DFT results

At the r2SCAN+rVV10 level, triclinic La6MnBr10 (P-1) shows a closest La–Mn contact distance of 2.71 Å and a closest La–Br contact distance of 3.02 Å.